{"formula": "MoS3Se3W2", "sg": "Cm, no. 8", "case": "nanosheet, 1-layer", "xc": "PBE+D3(BJ)", "cleavage energy [J/m2]": 0.54}
{"formula": "HfN3Zr2", "sg": "Immm, no. 71", "case": "(010) facet, slab thickness = 6.8 Å", "xc": "PBEsol", "γ_surf [J/m2]": 1.64}
{"formula": "TiPdSi2", "sg": "Pmn21", "case": "(010) surface, 17.2 Å film", "xc": "PBEsol", "work function φ [eV]": 4.69}
{"formula": "STeTi", "case": "Te_Ti^0 center in a sheet, supercell of 36 atoms at an in-plane biaxial strain of +3%, chemical potentials of the pure elements", "xc": "PBEsol", "ΔEf [eV]": 3.64}